DFT results

titanium niobium carbide (Ti₃Nb₂C₄) (C2/m) by r2SCAN meta-GGA -> r2SCAN resistivity of a square wire of width 8 nm at room temperature, including any spin-orbit correction 38.1 μΩ·cm, Drude momentum relaxation time of electrons at room temperature in r2SCAN, with any spin-orbit coupling correction included 16.0 fs, electrical resistivity due to phonon scattering at 77 K in the Ziman approximation, using r2SCAN with any correction for spin-orbit interaction 2.23 μΩ·cm, unscreened free-carrier plasma energy (r2SCAN meta-GGA, any SOC correction included) 3.19 eV, r2SCAN phonon-limited temperature coefficient of resistivity α at room temperature with any correction for spin-orbit coupling 0.469 % per K, maximum-to-minimum directional resistivity ratio from r2SCAN with any spin-orbit coupling correction 1.82
GaSiTe₃ (P3̄1m), (101̄1)-oriented surface by r2SCAN+rVV10 -> E_surf 0.24 J/m^2
copper mercury aluminum telluride (CuHg₂AlTe₄) (Pmn2₁) by HSE06 hybrid DFT -> calculated smallest direct gap 1.01 eV
lanthanum rhodium boride (La₂Rh₆B) (Fm3̄m) by isotropic Eliashberg theory in r2SCAN -> Tc from the isotropic Eliashberg equations using r2SCAN with any SOC correction applied 0.2 K
zirconium niobium carbide (ZrNbC₂) (R3̄m) by r2SCAN meta-GGA -> bulk modulus B0 271 GPa
manganese zinc nitride (Mn₃ZnN) (Pm3̄m) by GGA-PBEsol -> calculated bandgap 0.00 eV
Zn₃TeSe₂ (Cc) by r2SCAN+rVV10 -> net magnetization 0.00 μB per atom
BiAlTeCl₄ (I4̄) by a fit to the RPA's screening (on r2SCAN's bands) -> inverse screening length μ 1.15 Å⁻¹
wurtzite GaP (P6₃mc), (101̄3)-oriented surface by r2SCAN+rVV10 -> E_surf 1.16 J/m^2 [experiment: GaP (F-43m): surface energy 0.94 J/m² ((110) face, fracture energy, fracture experiments)]
hexagonal La₂O₃ by HSE06 hybrid DFT -> calculated smallest direct gap 5.40 eV, calculated energy gap including spin-orbit interaction 5.26 eV, D_calc 6.62 g/cm^3, ΔE vs. competing phases 19 meV/atom [experiment: band gap 5.8 eV (hexagonal), density 6.51 g/cm³ (theoretical full density); La2O3 (C-form, Ia-3): optical gap 5.6 eV (film, onset of strong absorption, UV absorption edge)]
Ca₃Al intermetallic (P6₃/m) by Meep, on r2SCAN -> wire-grid polarizer extinction ratio at 365 nm 12.3 dB, transmission of the wire grid at 365 nm 56 %
(C₂SF₇)(AsF₆) (P2₁/c) by HSE06+D3 -> enthalpy of formation -1.80 eV/atom
MgNbFe₄ intermetallic (F4̄3m) by r2SCAN meta-GGA -> V/N 13.5 Å³ per atom
cubic double perovskite Ba₂YTaO₆ by G₀W₀@r2SCAN (with r2SCAN's spin-orbit coupling added) -> minimum vertical band gap from one-shot GW with spin-orbit coupling 5.45 eV, calculated energy difference between the lowest direct and fundamental quasiparticle gaps (G₀W₀ including spin–orbit coupling) 0.00 eV
ordered CuIn₀.₅Al₀.₅Se₀.₅S₁.₅ (P1) by r2SCAN meta-GGA -> κph,a (300 K, r2SCAN BTE) 5.80 W/m·K, lattice thermal conductivity along the b axis at room temperature (BTE, r2SCAN) 5.54 W/m·K, lattice thermal conductivity along [001] at room temperature obtained by solving the BTE with r2SCAN force constants 5.60 W/m·K, mean free path above which phonons carry half of the heat at room temperature (Boltzmann transport, r²SCAN) 170.7 nm, directionally averaged lattice thermal conductivity κl at room temperature for a monoisotopic composition (Peierls–Boltzmann equation, r2SCAN) 5.67 W/m·K, four-phonon (4ph) share of scattering among the phonons responsible for heat transport at room temperature from the Peierls–Boltzmann equation in r2SCAN 13.0 %
Y₂Mn₅Co₁₂ intermetallic (R3̄m) by r2SCAN, from the optical spectrum -> intraband plasma frequency 2.95 eV